Simulation summary

We ran DFT-r2SCAN on a Ta dopant on an Al site in Al3GaP4 in P-43m (ordered alloy) and found that its shortest Ta–P bond length, q = +1 is 2.43 angstrom, its tantalum displacement from the lattice site in the +1 charge state is 0.01 angstrom, its shortest Ta–P bond length, q = 0 is 2.45 angstrom and its tantalum displacement from the lattice site in the 0 charge state is 0.01 angstrom.